Computed values

- tetragonal lanthanum silver oxysulfide in P4/nmm: r2SCAN with HSE06 band edges (remark: The perfect crystal gains by a distortion that a defect or a carrier set off in another calculation, so it is probably unstable at 0 K, and these numbers are for the undistorted form) n type limit below conduction band 1.28 eV
- orthorhombic Cl2I2Ta in Immm: r2SCAN+rVV10 with HSE06 band edges n type limit below conduction band -0.19 eV
- monoclinic F10SrTe2 in C2/c: r2SCAN+rVV10 with HSE06 band edges (remark: only lower bounds) n type limit below conduction band 2.44 eV
- Bi2TeO6 in P21/c: r2SCAN with HSE06 band edges n type limit below conduction band 2.13 eV
- Na2LuMoO4(PO4) in Ibca: r2SCAN with HSE06 band edges (remark: only lower bounds) n type limit below conduction band 1.07 eV
- YInF6 in Fm-3m: r2SCAN with HSE06 band edges (remark: only lower bounds) n type limit below conduction band 1.34 eV
- monoclinic C10H14N8O4S2 in P2_1/c: r2SCAN+rVV10 with HSE06 band edges n type limit below conduction band 2.86 eV
- hexagonal Ag2F6Hf in P-62m: r2SCAN with HSE06 band edges n type limit below conduction band 2.16 eV
- trigonal N8O6P6Sr3 in P-3: r2SCAN with HSE06 band edges n type limit below conduction band 2.30 eV
- Au2O(SeO3)2 in Pba2: r2SCAN+rVV10 with HSE06 band edges (remark: only lower bounds) n type limit below conduction band -0.45 eV
- monoclinic Cu3KTe2 in C2/m: r2SCAN with HSE06 band edges (remark: only lower bounds) n type limit below conduction band 1.17 eV
- triclinic C16H14CuIN2S3 in P-1: r2SCAN+rVV10 with HSE06 band edges (remark: only lower bounds) n type limit below conduction band 1.18 eV